Computed values

crystal	case	theory	remark	change in transition-state energy from the clean surface, with both energies relative to the gas [eV]
reaction Mo((CH3)3CN)2(N(CH3)2)2* → Mo((CH3)3CN)2(N(CH3)2)* + N(CH3)2* on Mo(110) precovered with 3.4 N(CH3)2 per nm²	supercell area of 1.75 nm²	rev-vdW-DF2	this method missed its lab check on clean surfaces' barriers; it binds differently on the clean surface	4.27
reaction Ru(C2H5)Cp(CO)2* → RuCp(CO)2* + C2H5* on Ru(0001) precovered with 10.1 O per nm²	supercell area of 1.59 nm²	r2SCAN+rVV10//rev-vdW-DF2	the same calculation in rev-vdW-DF2 missed its lab check on clean surfaces' barriers; it binds differently on the clean surface	2.32